Cs2Na2Mg4SbAs3 (space group I4mm) by r²SCAN+rVV10 (remark: doubtful: it includes the strain energy of another functional's geometry) => formation energy from the elements -0.76 eV atom⁻¹
orthorhombic Al₂GaP₂Sb (space group Imm2, #44) by mBEEF => effective mass of electrons 0.21 m₀
orthorhombic MgO₅Si₂ (space group Cmcm, #63) by SevenNet-l3i5 (machine-learned potential) => average volume per atom 9.8 A^3/atom
Cd2Hg4SeS5 (space group Cm) by HLE17 => calculated band gap Eg 0.87 eV
tetragonal Cl₆Rb₂Te (space group I4/m, #87) by DFT (r2SCAN) => relative permittivity εr (electronic contribution, averaged over directions) 3.162, long-wavelength refractive index n∞ averaged over polarisation directions 1.778, birefringence (ne − no) 0.000 [experimental value: Cl6Rb2Te (K2PtCl6 type, Fm-3m): refractive index = 1.867 (at 589 nm)]
rutile GeO₂ (space group P4₂/mnm, #136), under +3% shear between [001] and [110] by r²SCAN+D3(BJ) => energy difference ΔE with respect to the unstrained lattice 4.194 meV per atom, τ 4.849 GPa
hexagonal HfNiP (space group P6̄m2, #187), +1.2% biaxial strain parallel to (0001) by DFT (r2SCAN) => average DOS within approximately ±0.2 eV of the Fermi level 0.526 states/eV per atom, mean Fermi velocity ⟨vF⟩ 4.311 10⁵ m/s, energy difference ΔE with respect to the unstrained lattice 5.234 meV per atom, average in-plane stress (tensile positive) 4.712 GPa
orthorhombic AgAu₃Cs₄ (space group Pmm2, #25) by DFT (r2SCAN) => formation energy from the elements -0.27 eV atom⁻¹
orthorhombic ordered Sc₀.₂₅Ga₀.₅Al₀.₂₅N (space group Cmmm, #65) by PET-MAD-S 1.6 (machine-learned potential) => VRH shear modulus G 162.8 GPa, Young's modulus (Voigt–Reuss–Hill average) 399.5 GPa, Voigt-Reuss-Hill Poisson ratio ν_VRH 0.227, aggregate compressional wave velocity VP 8.908 km s⁻¹, shear sound speed (polycrystalline) 5.293 km s⁻¹, θD from the mean sound velocity 822.4 K
monoclinic CaCd₂Na₂Te₄ (space group C2/m, #12) by DFT (PBEsol) (remark: doubtful) => relative permittivity εr (electronic contribution, averaged over directions) 7.096, long-wavelength refractive index n∞ averaged over polarisation directions 2.664
cubic Se₃W (space group Pm3̄m, #221) by DFT (r2SCAN) => largest normal-mode wavenumber at the simulation cell's Brillouin-zone center 312.4 cm^-1
PtAg2 (space group I4/mmm) by hybrid DFT (HSE06) (remark: doubtful: it includes the strain energy of another functional's geometry) => formation energy from the elements -0.02 eV atom⁻¹